Calculated properties

- rhombohedral Al5P3AsSb [R3m], (11-20) slab, 8.0 Å thin film: r2SCAN+rVV10 electron affinity 4.27 eV
- monoclinic AgCuO2 [P2_1/c], (010) slab, 6.5 Å thin film: HISS electron affinity 5.37 eV
- hexagonal Y2PdAs2 [P6_3mc], (11-20) slab, 6.4 Å thin film: r2SCAN electron affinity 3.80 eV
- Na4InBr5 [I4/m], (100) surface, 14.4 Å film: r2SCAN+D4 electron affinity 1.82 eV
- Ba4SbTe2Cl [I4/mmm], (100) surface, 6.9 Å film: PBEsol electron affinity 2.52 eV
- Ag5F4Br [I4/m], (100) surface, 11.7 Å film: HSEsol electron affinity 4.57 eV
- Ca2MgWO6 [P21/c], (010) surface, 8.3 Å film: r2SCAN electron affinity 3.33 eV
- Na2PdH6 [Fm-3m], (111) surface, 4.2 Å film: r2SCAN-L electron affinity 2.03 eV
- SrGeF6 [Fm-3m], (110) surface, 8.9 Å film: r2SCAN electron affinity 2.57 eV
- orthorhombic Ca2ZrO4 [Pbam], (100) slab, 14.2 Å thin film: rVV10 electron affinity 3.55 eV
- trigonal In2GaNSb2 [P3m1], (11-20) slab, 4.1 Å thin film: PBEsol electron affinity 3.71 eV
- monoclinic SbSe2 [C2/m], atomically thin sheet, 2-layer stack: r2SCAN+D3(BJ) electron affinity 3.91 eV
- Ag2SnSe3, slab model of the (010) surface, t_film ≈ 13 Å, surface ∥ parent {110}_cubic, outermost Se → Te: HSE06 (remark: doubtful) electron affinity 4.74 eV
- Mg2NF [I41/amd], (001) surface, 10.0 Å film: HSE06 electron affinity 1.70 eV
- orthorhombic CuAsTe3 [Cmc2_1], (110) slab, 12.4 Å thin film: LDA electron affinity 4.54 eV
- trigonal BaZnOS [P3m1], (11-20) slab, 4.0 Å thin film: r2SCAN electron affinity 1.31 eV
- PbSnTe2, slab model of the (11-20) surface, t_film ≈ 9 Å, surface ∥ parent {110}_cubic, outermost Te → Se: N12 electron affinity 3.54 eV
- monoclinic GaAlB2P4 [Cm], (010) slab, 5.2 Å thin film: BEEF-vdW electron affinity 5.67 eV
- orthorhombic HfGeO4 [P2_12_12], (001) slab, 11.0 Å thin film: PBEsol electron affinity 2.29 eV
- rhombohedral ordered In0.875Ga0.125Se [R3m], atomically thin sheet, 1L: HISS (remark: doubtful) electron affinity 4.08 eV
- trigonal Ge2Sb2Se5 [P-3m1], atomically thin sheet, 2-layer stack: HSE06@PBE electron affinity 4.55 eV
- tetragonal ordered RbCl0.8I0.2 [I4/mmm], (110) slab, 10.1 Å thin film: r2SCAN+rVV10 electron affinity 1.08 eV
- tetragonal KHBr2 [I4/mcm], (100) slab, 3.6 Å thin film: LDA electron affinity 2.33 eV
- monoclinic LaO2 [C2/m], (010) slab, 4.1 Å thin film: LDA electron affinity 1.37 eV